Calculated properties

- Al4Sb3As [P-43m], P on Sb's site, an ordered alloy: r2SCAN+rVV10 with HSE06 band edges only stable charge state 0.00 e
- GaAs(110) with OH on every surface Ga and H on every surface As, one per atom, reaction O-H* + WF6 → O-WF5* + HF (first ligand exchange), 1.35 nm² cell: r2SCAN+rVV10 (remark: not checked against measurements) adsorption energy before reaction, E(adsorbed) − E(separated) -1.19 eV, reaction energy with both reactants and products at infinite separation -0.75 eV, reaction energy excluding product desorption (separated reactants to adsorbed products) -1.51 eV, E_des of the gaseous product 0.76 eV
- a shorted capacitor of wurtzite Al0.67Sc0.33N (0001) between Ta-ended TaN(111) electrodes, 8 cation planes thick, ordered alloy with zigzag chains of the rarer cation, rock-salt TaN strained to fit the film, abrupt single-domain model, polarized from bottom to top, with one N vacancy in the outermost layer at the top interface, one per 55 Å², neutral cell, planes counted from the interface that the polarization points away from: r2SCAN+rVV10 (remark: not checked against measurements; the electrode is strained by up to 5.4%; an electrode reconstructed) layer-resolved density of states at EF for cation layer 7 0.019 per eV per cation, layer-resolved density of states at EF for cation layer 8 0.057 per eV per cation
- gaseous MoOCl(OEt), name: chloro(ethoxo)oxomolybdenum: binary-encounter-Bethe (BEB) theory on G0W0 levels//ωB97X-D3(BJ) (remark: not checked against measurements) maximum total electron-impact ionization cross section 17.2 Å², electron energy E_max at peak ionization cross section 79 eV